Simulation summary

We ran r2SCAN meta-GGA on a (1 1 0)-oriented surface of tetragonal WCo2Al in P4/mmm, #123 (7.6 Å slab) and found that its DOS near EF (about ±0.2 eV) is 0.851 states/eV per atom.

When Pd substituting for Pt (next to 9 Cu and 3 Pt) in PtCu in Pmc21 (1 in 12) is calculated with PET-OMAD-S (machine-learned potential), the ΔE_sub is 0.0 eV.

We ran HISS on the V_C^0 defect (site 1 of 3) in monoclinic Sn3Ge8C3 in Cm, #8 (supercell of 42 atoms) and found that its DOS near EF (about ±0.4 eV) is 0.127 states/eV per atom.

When the V_S^0 defect in a sheet of Ta2CS2 (35-atom host supercell, chemical potentials taken from the elemental phases) is calculated with r2SCAN meta-GGA, the E_f is 2.3 eV.

When monoclinic Rh4LiSn7 in C2/m, #12 (two dopants in close proximity) is calculated with DFT-LDA, the DOS near EF (about ±0.4 eV) is 0.466 states/eV per atom.

We ran TASK on the O_N defect (site 1 of 2) in orthorhombic Mg3WN3 in Cmcm, #63 (16.7% O doping) and found that its calculated largest eigenvalue gap in the neighborhood of the Fermi level is 0.687 eV and its calculated occupied-unoccupied gap is 0.000 eV.

When a (10-10)-oriented surface of hexagonal Mg3Y3Pd2Au in P-62m, #189 (19.3 Å slab) is calculated with HSE06 hybrid DFT, the calculated band-gap energy is 0.0 eV.

When a sheet of monoclinic In2Te3 in C2/m, #12 (1 monolayer) is calculated with HSE06+D3, the energy of cleavage is 0.2 J/m^2.

We ran DFT (PBEsol) on monoclinic SnPb2Cd2S5 in Cm, #8 and found that its formation enthalpy is -0.5 eV atom⁻¹.

When tetragonal CaCo2Sn2 in I4/mmm, #139 is calculated with r2SCAN meta-GGA, the formation enthalpy is -0.1 eV atom⁻¹.

We ran PET-OMat-S+D3(BJ) (machine-learned potential) on trigonal In6As5P in P31m, #157 and found that its longitudinal acoustic velocity (polycrystalline average) is 4.050 km s⁻¹, its vt (polycrystal) is 2.183 km s⁻¹ and its Debye temperature from elastic constants is 238.7 K.

When a sheet of tetragonal Cu2CrS4 in P-42m, #111 (3-layer slab) is calculated with HISS, the calculated min. direct gap is 1.641 eV.

When the Hf_Ga^0 defect in hexagonal Hf6ZnGa2 in P-62m, #189 (supercell of 27 atoms) is calculated with DFT (PBEsol), the DOS near EF (about ±0.4 eV) is 0.873 states/eV per atom.

We ran HSE06 hybrid DFT on a (1 0 1)-oriented surface of tetragonal Ta3WRu2 in P4/mmm, #123 (12.0 Å slab) and found that its calculated band-gap energy is 0.0 eV.

We ran r2SCAN meta-GGA on CsNa5As2 in P3m1 and found that its a-axis lattice constant is 5.052 Å, its c-axis length is 11.02 Å, its mass per unit volume is 2.712 g cm⁻³, its mean NN distance is 3.027 Å and its mean bond length at the Cs site for 11-fold coordination is 3.889 Å.

We ran HSE06 hybrid DFT on monoclinic ZnIn2Se3S in Cm, #8 and found that its V/N is 27 A^3/atom.

We ran r2SCAN+D4 on orthorhombic BeZn3O4 in Pmn21, #31 and found that its calculated largest eigenvalue gap in the neighborhood of the Fermi level is 2.238 eV and its calculated occupied-unoccupied gap is 2.238 eV.

When the La_Sr defect (16-fold site) in monoclinic Sr3Ag11 in C2/m, #12 (1/6 substitution) is calculated with DFT (PBEsol), the DOS near EF (about ±0.4 eV) is 0.372 states/eV per atom.

When monoclinic AlIn4P2Sb3 in Cm, #8 is calculated with r2SCAN meta-GGA, the mass per unit volume is 5.084 g cm⁻³, the mean NN distance is 2.596 Å, the a-axis lattice constant is 22.87 Å, the lattice constant b is 4.369 Å, the c-axis length is 6.201 Å and the β (conventional cell) is 105.6 °.

We ran PET-MAD-S 1.6 (machine-learned potential) on rhombohedral Rb3Na2AuSb2 in R-3m, #166 and found that its formation enthalpy is -0.6 eV atom⁻¹.

When the N_i^0 defect in orthorhombic BaLaNO in Pca21, #29 (32-atom host supercell, chemical potentials taken from the elemental phases) is calculated with HSE06 hybrid DFT, the E_f is 0.6 eV.

We ran PBEsol+D3 on the V_Si^0 defect (site 1 of 2) in JBW zeolite SiO2 (supercell of 36 atoms) and found that its calculated largest eigenvalue gap in the neighborhood of the Fermi level is 4.313 eV and its calculated occupied-unoccupied gap is 0.134 eV. Experiment gives undoped SiO2 (phase not stated) a band gap of 9.0 eV (300 K).

We ran r2SCAN+rVV10 on the Se_S^0 defect (site 2 of 4) in monoclinic ordered ZnS0.5Se0.5 in Cm, #8 (32-atom host supercell, chemical potentials taken from the elemental phases) (remark: doubtful: it includes the strain energy of another functional's geometry) and found that its E_f is 0.4 eV.

We ran HSE06 hybrid DFT on the (110) surface of In3Se2S2 in C2/m (7.4 Å film) and found that its E_vac − EF is 5.0 eV.

When the Au_Ag defect in tetragonal BaMg2AgZn in I4mm, #107 (1/9 substitution) is calculated with MACE-MPA-0 (machine-learned potential), the ΔE_sub is -1.0 eV.

When the Sb_S defect in tetragonal CdHg2ZnS4 in I-42m, #121 (1/16 substitution) is calculated with r2SCAN+D3(BJ)-ATM (remark: doubtful), the cell spin magnetic moment is 0.331 μB and the largest single-site spin moment (m_max) is 0.084 μB.

We ran r2SCAN meta-GGA on NbRh in P21/m and found that its DOS near EF (about ±0.2 eV) is 0.683 states/eV per atom and its average band velocity magnitude at EF is 4.906 10⁵ m/s.

We ran r2SCAN meta-GGA on a (1 1 0)-oriented surface of tetragonal V2CrCo in P4/mmm, #123 (8.1 Å slab) (remark: doubtful) and found that its E_vac − EF is 4.7 eV.

When the O_i^0 defect in orthorhombic TaAl2 in Pnma, #62 (24-atom supercell, Ta-rich conditions) is calculated with HSE06 hybrid DFT (remark: doubtful: it includes the strain energy of another functional's geometry), the E_f is -1.9 eV.

We ran TASK on a sheet of Sn2GeS2Se4 and found that its VBM depth below vacuum is 6.3 eV.

When monoclinic In3AlNP3 in Cm, #8 is calculated with HSE06 hybrid DFT, the calculated occupied-unoccupied gap is 0.000 eV.

We ran MS-B86bl on a (0 1 0)-oriented surface of orthorhombic Ti2TaAl3 in Cmmm, #65 (5.9 Å slab) (remark: doubtful: it includes the strain energy of another functional's geometry) and found that its surface energy γ is 1.7 J/m^2.